{"compound": "Na4HCl3", "space_group": "Pm-3m", "method": "DFT-PBE", "electron effective mass [m0]": 0.63}
{"compound": "ZnMg3Te4", "space_group": "P-43m", "method": "r²SCAN+D3(BJ)", "remark": "doubtful: it includes the strain energy of another functional's geometry", "formation energy per atom [eV per atom]": -0.9}
{"compound": "Cs3RbPd2C4", "space_group": "Cm", "method": "DFT-PBE", "remark": "doubtful", "hole conductivity effective mass (directional harmonic mean) [m0]": 0.557}
{"compound": "Zn2SeTe", "space_group": "P-4m2", "system": "biaxial ε∥ = -1.2%, (001) plane", "method": "PBEsol on HSE06 bands+SOC", "μn (directional avg., T = 300 K) [cm² V⁻¹ s⁻¹]": 866.8, "directionally averaged electron mobility in the plane of the applied strain at T = 300 K [cm² V⁻¹ s⁻¹]": 845.6, "μn (300 K, normal to strain plane) [cm² V⁻¹ s⁻¹]": 909.0, "hole mobility μh at 300 K (averaged over directions) [cm² V⁻¹ s⁻¹]": 204.4, "μh (strain-plane average, 300 K) [cm² V⁻¹ s⁻¹]": 240.3, "hole mobility perpendicular to the strained plane at 300 K [cm² V⁻¹ s⁻¹]": 132.5}
{"compound": "Pt2Al3", "space_group": "P-3m1", "system": "+3% biaxial strain in the (0001) plane", "method": "vdW-DF-C09", "calculated band gap [eV]": 0.0}
{"compound": "LuBi2O4Cl", "space_group": "P4/mmm", "method": "PET-OMAD-S (machine-learned potential)", "remark": "without LO-TO splitting", "highest Γ-point phonon frequency [1/cm]": 500}
{"compound": "ilmenite-type magnesium metastannate", "space_group": "R-3", "experiment": "MgSnO3 (phase not stated): optical gap = 3.38 eV (film, direct allowed, spray-deposited from 1:1 Mg:Sn solution, annealed at 500 C, Tauc plot)", "method": "GLLB-SC", "calculated band gap [eV]": 5.3}
{"compound": "Al2SbP", "space_group": "P-4m2", "method": "DFT-PBEsol", "V/N [Å³ per atom]": 25}